{"formula": "perovskite YScO3(001) grown on orthorhombic SrRuO3(100)", "xc": "r²SCAN+rVV10", "remark": "this method missed its lab check", "out-of-plane static dielectric constant of the film": 23.8}
{"formula": "VGe2 deposited on c-BN(110)", "xc": "r2SCAN", "interface energy [J m-2]": 3.50}
{"formula": "Ge→Se substitution at the TiGe2(010)/Ge(001) junction interface", "case": "1.24×10¹⁴ per cm²", "xc": "r2SCAN", "remark": "the contact is strongly strained; an idealized interface; this method failed its lab check", "relative energy when substituting for Ge in the bulk-like region of Ge (main interface site = 0) [eV]": 2.68, "energy at the substitutional site in the seventh Ge atomic layer relative to the main interface site [eV]": 2.52, "substitutional impurity energy in the third atomic plane of germanium, referenced to the principal interface site [eV]": 1.65, "substitutional impurity energy in the first atomic plane of germanium, referenced to the principal interfacial site [eV]": 0.47, "ΔE vs. main interface site (Ge site, TiGe2 atomic layer 1) [eV]": 0.00, "energy change on moving the impurity from the main interface site to the Ge site in the second atomic layer of TiGe2 [eV]": 0.16}
{"formula": "cubic TaIr3(111) grown on rhombohedral ZnPdF6(01-12)", "xc": "r²SCAN+rVV10", "remark": "this method failed a lab check: work of separation", "work per unit area to separate the interface into two free surfaces [J m-2]": 3.01}
{"formula": "monoclinic B4C(010) grown on cubic ScPtSb(110)", "xc": "r²SCAN+rVV10", "work per unit area to separate the interface into two free surfaces [J m-2]": 2.65, "shortest distance across the interface [Å]": 2.12, "interfacial dipole shift [eV]": 0.32}
{"formula": "TiAl3 deposited on AlN(0001)", "xc": "r²SCAN with HSE06 band edges", "remark": "this method failed its lab check", "n-type SBH [eV]": 2.94, "p-type SBH [eV]": 2.66}
{"formula": "CdS0.0625Te0.9375/Zn0.6875Cd0.3125Te interface, coherently strained to (001)-oriented MgSe0.1875Te0.8125", "xc": "HSE06 + SOC", "CBO (second layer − the first layer) [eV]": 0.411, "VBO (first layer − the second layer) [eV]": -0.050, "calculated bandgap of the first layer [eV]": 1.166, "calculated bandgap of the second layer [eV]": 1.527}
{"formula": "B2 ErMg(100) grown on cubic Ag3PO4(100)", "xc": "r²SCAN+rVV10", "shortest distance across the interface [Å]": 2.18, "interfacial dipole shift [eV]": -2.15}